Calculated properties

[mBEEF] Sc2Au2Zn3 (C2/m), (100) surface, 4.4 Å film: DOS within ~0.2 eV of EF = 0.704 states/eV per atom
[DFT (PBEsol)] Au2BaSbSn (100) (I-4m2, No. 119), 9.4 Å thin film: work function Φ = 3.75 eV